Within DFT (r2SCAN), NaW3O8 (Amm2) is found to have a ρ_calc of 7.95 g/cm^3, a formation energy with respect to competing phases of 60 meV per atom, a cohesive energy of 6.20 eV/atom and a total DOS at the Fermi energy of 0.23 per eV per atom. Within rev-vdW-DF2, triclinic As2Cl5 (P-1) is found to have a ρ_calc of 2.54 g/cm^3 and a formation energy with respect to competing phases of 58 meV per atom. Within DFT (r2SCAN), rhombohedral AlAs3GaNaSn (R3m) is found to have a ρ_calc of 4.24 g/cm^3 and a cohesive energy of 3.22 eV/atom. Within Boltzmann equation in the hybrid HSE06, orthorhombic zinc tantalate is found to have an off-diagonal fraction κOD/κL at 300 K from phonon Boltzmann transport at the HSE06 level of 20.05 %, a κL anisotropy (max/min) at 300 K from the HSE06 phonon BTE of 1.65, a smallest eigenvalue of κ_lat (HSE06, phonon BTE, T = 300 K) of 2.36 W/(m·K), an average phonon linewidth as a percentage of frequency at 300 K from a BTE calculation at the HSE06 level of 2.94 % and a directionally averaged HSE06 κL at 300 K of 3.1 W/(m·K). The (001) surface of Sr3NbO5 (P4/mmm) was studied in r²SCAN+rVV10, where its surface energy σ equals 0.8 J/m^2. Within Boltzmann equation in PET-MAD, on a structure that the potential relaxed and DFT didn't, HgInAlSiAs4 (I-4) (temperature: 300, grain: 50) is found to have a Tr(κL)/3 at 300 K (BTE, ML interatomic potential) of 5.84 W/(m·K), a highest principal lattice thermal conductivity at 300 K from the Peierls–Boltzmann equation with a machine-learned force field of 6.01 W/(m·K), a LTC in the most thermally resistive direction at 300 K from the phonon Boltzmann equation with MLIP force constants of 5.49 W/(m·K), a ratio of largest to smallest principal lattice thermal conductivity at 300 K from the phonon Boltzmann equation with a machine-learnt potential of 1.09, a MLIP-BTE average κ_lat at 300 K with no isotope scattering of 5.86 W/(m·K) and a mean frequency-normalised phonon linewidth at 300 K from MLIP-based Boltzmann transport of 1.05 %. Within DFT (r2SCAN), orthorhombic RuSeTe (Pmn21) is found to have an atomic volume of 21 Å³/atom. rhombohedral C3SbTh4 (R-3m) was studied in DFT (r2SCAN), where its magnetic moment equals 0.0 Bohr magnetons per atom. tetragonal BeCdS2 (I-42d) was studied in r²SCAN+rVV10, where its ρ_calc equals 4.09 g/cm^3, its formation energy with respect to competing phases equals 29 meV per atom and its cohesive energy equals 3.82 eV/atom. Within Boltzmann equation in r²SCAN+U, trirutile O6Ta2V (temperature: 300) is found to have a mean relative phonon linewidth at 300 K (r2SCAN+U) of 2.0 % and a wave-like tunneling fraction of the lattice thermal conductivity at 300 K from the Boltzmann transport equation with r2SCAN+U of 5.29 %. monoclinic vanadium dioxyfluoride (VO2F) (Cc) was studied in DFT (r2SCAN), where its static relative permittivity equals 12. SrGaC3 (P6/mmm) was studied in DFT (r2SCAN), where its modulus of elasticity in shear equals 66 GPa and its elastic modulus equals 165 GPa. monoclinic ordered Cs2.5Rb0.5InBiAs (C2/m) was studied in r²SCAN+rVV10, where its modulus of elasticity in shear equals 5 GPa and its elastic modulus equals 12 GPa. monoclinic I8Li7 (C2) was studied in hybrid DFT (HSE06), where its calculated VBM–CBM gap equals 2.8 eV. Within r²SCAN, for the best-conducting or the mean polarisation, tetragonal Bi2Nb2O12SrTi2 (P-4m2) is found to have a lowest plasmon energy for the most conductive or the average polarisation of 1.81 eV. triclinic KP2S6Sb (P1) was studied in DFT (r2SCAN), where its high-frequency dielectric constant ε∞ (r2SCAN) equals 4.76. LiVMoN3 (P63mc) was studied in DFT (r2SCAN), where its calculated VBM–CBM gap equals 0.0 eV. Within DFT (r2SCAN), orthorhombic BC2V3 (Cmcm) is found to have a ρ_calc of 5.76 g/cm^3, a formation energy with respect to competing phases of 46 meV per atom, a cohesive energy of 6.57 eV/atom and a total DOS at the Fermi energy of 0.46 per eV per atom. Al2OSe2 (P-3m1) was studied in a calculation of effective masses (r²SCAN on HSE06's structure, without spin-orbit coupling) (remark: or more), where its maximum eigenvalue of the hole effective-mass tensor equals 50 m0. LiMgAu2Sn2 (P-4m2) was studied in DFT (PBEsol), where its magnetic moment equals 0.0 Bohr magnetons per atom. Cu2In3Al (P4/mmm) was studied in r²SCAN, from the Fermi surface, where its average plasma frequency equals 7.92 eV. Within DFT (r2SCAN), tetragonal P4PtSi3 (I-42m) is found to have an atomic volume of 18 Å³/atom. monoclinic Mo2O6·H2O (Cm) was studied in DFT (r2SCAN), where its bulk modulus B0 equals 48 GPa. Within DFT (r2SCAN), orthorhombic BeO3Si (Aem2) is found to have an average sound velocity vm of 5.52 km/s, a maximum sound velocity over all directions of 9.34 km/s, a min. single-crystal sound speed (all directions) of 3.82 km/s, a polycrystalline acoustic impedance of 22.2 MRayl and an amorphous limit of the lattice thermal conductivity at 300 K from the Cahill model of 1.54 W/(m·K).